DFT results

## Zr24.5Sr6.4Ti4.6O64.5 glass
r2SCAN with HSE06's shift results
remark: a learned potential made the glass
calculated optical band gap (Tauc): 4.87 eV
index of refraction at 633 nm: 2.111

## amorphous Hf74La26 oxynitride with 27% N
r2SCAN results
remark: a learned potential made the glass
static dielectric constant ε0: 24.3

## amorphous Si62H24N7O7 at 2.115 g/cm³
r2SCAN+rVV10 results
remark: a learned potential made the glass
Young's modulus E: 77.7 GPa
average bond length: 2.182 Å
formation energy per atom (E_form): -0.244 eV atom⁻¹
mean normal stress (positive in compression): 1.1 GPa

## Ta15.9Nb11.2Zr1.7O71.2 glass
r2SCAN with HSE06's shift results
remark: a learned potential made the glass
calculated optical band gap (Tauc): 4.35 eV
index of refraction at 633 nm: 2.111